Task: estimate the r2SCAN meta-GGA result for tetragonal Fe$_{14}$Ru$_{4}$IrGa$_{4}$Te$_{4}$ [P4/mmm].
Answer: volume per atom 16 Å3/atom

Task: estimate the r2SCAN meta-GGA result for monoclinic Ag$_{5}$CrF$_{8}$ [P2$_{1}$/c] (remark: the magnetic order is undecided).
Answer: max. atomic moment 2.41 μB, volume magnetization μ$_{0M}$ 0.17 T and energy of the lowest non-ferromagnetic order relative to the ferromagnetic state 0.0 meV per magnetic atom

Task: estimate the r2SCAN meta-GGA result for monoclinic Mg$_{4}$CdO$_{5}$ [C2/m].
Answer: mass density 4.75 g/cm³, decomposition energy (negative if stable) 58 meV/atom and crystal binding energy relative to isolated atoms 4.78 eV/atom

Q: What does r2SCAN meta-GGA give for GaCrO3 [C2/m]?
A: The shear modulus G is 81 GPa and the elastic modulus is 212 GPa.